Task: estimate the DFT (r2SCAN) result for the (011) AlCu$_2$S$_3$ surface (Imm2) (terminated by half a layer of Cu over S and Al and, on the other side, terminated by half a layer of Cu over S and Cu).
Answer: average surface energy 0.54 J m-2 and mean direction-averaged surface stress (tensile positive) -0.2 N/m

Q: What does DFT (r2SCAN) give for the (001) surface of BaCr(PO4)2 (C2/m) (ending in half a plane of Ba over O, from the bulk band edges)?
A: The electron affinity (EA) is 3.24 eV.

Q: What does hybrid DFT (HSE06) give for the (101) InMg$_2$CuS$_4$ surface (I-42m) (terminated by half a layer of Cu over S, from the bulk band edges)?
A: The electron affinity (EA) is 3.86 eV.

Task: estimate the r²SCAN with HSE06 band edges result for Cr on Pb's site in Rb2PbO3 (Pnma) (remark: further charges may be stable).
Answer: ZPL energy for hole capture by the 0 charge state 2.12 eV, relaxation energy for hole capture in charge state 0 0.53 eV, average vibrational quantum for hole capture by a center of charge 0 51 meV, lower bound on the electron–phonon coupling strength (Huang–Rhys S) for hole capture at defect charge 0 10.4, classical barrier for nonradiative hole capture in charge state 0 1.18 eV and peak photon energy emitted if hole capture by the 0 charge state is radiative 1.59 eV

Q: What does r²SCAN with HSE06 band edges give for F$_{O}$ in Zn$_2$YLaAs$_2$O$_2$ (P4mm)?
A: The (+/0) level relative to the valence band maximum is 1.57 eV and the (+/0) level's depth below the conduction band minimum is 0.01 eV.

Task: estimate the r²SCAN with HSE06 band edges result for NbCuO$_3$ (C2/m).
Answer: p-type doping limit above the VBM 0.47 eV and n-type doping limit below the CBM 0.80 eV

Task: estimate the DFT (r2SCAN) result for the (211) CrHoB$_4$ surface (Pbam) (terminated by CrHoB4 over CrHoB4).
Answer: γ$_{surf}$ 2.64 J m-2

Task: estimate the DFT (r2SCAN) result for the (010) surface of monoclinic WO3 (P21/c) (ending in half a plane of O over half a plane of O and W2O3).
Answer: average surface energy 0.93 J m-2, E$_{SS}$ − E$_V$ (filled surface states) 0.22 eV and mean direction-averaged surface stress (tensile positive) 1.4 N/m

Task: estimate the DFT (r2SCAN) result for the (100) ordered SrSn$_{0.5}$Ge$_{0.5}$ surface (P2$_1$/m) (terminated by Ge over Sr).
Answer: mean tensile surface stress (τ$_{11}$ + τ$_{22}$)/2 0.0 N/m

Q: What does DFT (r2SCAN) give for neutral V$_{Sr}$ in Ga$_2$Pd$_5$Sr (Immm) (strontium chemical potential at its upper limit)?
A: The energy of formation is 3.55 eV.

Task: estimate the hybrid DFT (HSE06) result for the Zn$_{Ga}$–As$_{Ga}$ pair in zinc-blende gallium arsenide.
Answer: net spin magnetic moment m$_s$ at defect charge +1 0 Bohr magnetons, net spin magnetic moment m$_s$ at defect charge 0 1 Bohr magnetons and net spin magnetic moment m$_s$ at defect charge -1 0 Bohr magnetons

Q: What does DFT (r2SCAN) give for the (100) V$_3$BiSr$_2$O$_{11}$ surface (P-1) (terminated by O over O)?
A: The change in distance of the outermost O atoms from the slab midplane on relaxation is -0.13 Å.